Computed values

(Sc, V)-codoped t-HfO2 (P42/nmc) with dopants on 3.12% and 3.12% of cation sites, respectively (stress-free, one quasi-random Hf30ScVO64 cell) was studied in r2SCAN+rVV10, where its effective coordination number of Sc equals 6.5, its mean bond length of Sc equals 2.159 Å, its effective coordination number of Hf equals 6.5, its mean bond length of Hf equals 2.130 Å, its effective coordination number of V equals 4.0 and its mean bond length of V equals 1.740 Å.